Simulation summary

ZnSnPAs in R3m, rhombohedral by WC (remark: doubtful: it includes the strain energy of another functional's geometry) -> formation energy -0.1 eV/atom